Calculated properties

1. Ta3SBr7 in Cm, -1.5% uniaxial strain along [010]: r²SCAN+D3(BJ) longest center-to-vertex distance in the Ta coordination polyhedron 2.844 Å, average transverse strain 0.349 %
2. M'-LuTaO4, (100) plane strained biaxially by +1%: PBEsol electron effective mass m* 1.88 m₀